Simulation summary

Crystal, Symmetry, Theory, Remark, Electron effective mass [m₀]
V2CdCl6, C2/m, r2SCAN+D3(BJ), not the ground state, 0.60
In3Al3P5Bi, Cm, HISS, -, 0.20
AgH4MoNO4, I-4, r2SCAN+D3(BJ), -, 0.83
Al2Se2S, Cm, LDA, doubtful, 0.37
NiYLiSi, F-43m, rSCAN, -, 0.63
RhMgKCl6, P312, PBEsol, doubtful, 4.95
Sc2AgRbS4, P-6m2, PBEsol, -, 0.86
ScInAg2Se3S, P1, r2SCAN-L, -, 0.34
ScCsO2, R-3m, SG4, -, 0.42
BiYO4, P2/c, r²SCAN, -, 0.39
Na2HOCl, P2_1/m, r²SCAN, -, 0.44
As2SSe2, R-3m, v2-sregTM, -, 0.13
ordered Zn0.5Cd0.5S0.25Se0.5Te0.25, Cm, optB88-vdW, -, 0.08
ordered CsLiSe0.5Te0.5, P4mm, AM05, -, 0.26
MgLu2SiO6, R-3, BEEF-vdW, -, 0.40
ZrNaPO5, C2/c, PBEsol, -, 1.34
chalcopyrite ZnGeSb2, -, LAK, -, 0.02
Sc3Ga2N5, C2/m, PBEsol, -, 0.40
HfGaInMgO6, R3, r2SCAN+D3(BJ), -, 0.36
CaRb2ClI3, Immm, MS2, -, 0.38
ordered Mg0.5Cd0.5O, R3m, WC, -, 0.18
AgSbF4, P4/mmm, TASK, -, 0.54
ZnSrBaAsSb, Pm, HLE17, doubtful, 0.29
HgNa2Te, Fm-3m, LDA, -, 0.17
AgRb3Cs2O2Te, Pmm2, PBEsol, -, 0.52
Zn2HgS2Se, Imm2, r²SCAN, -, 0.12
In2LiAgSe4, I-4, PBEsol+D3, -, 0.11
Li2ZnGeTe4, I-4, PBEsol, -, 0.54
CrRbTeS, Cm, HSE12, doubtful, 0.42
ordered Mg0.5Cd0.25Zn0.25S, P3m1, PBEsol, -, 0.19
Al4MgAs4Se, R3m, optB88-vdW, -, 0.35
SnHgPb3S5, R3m, PBEsol, doubtful: the gap is so narrow that the bands may be inverted, 0.15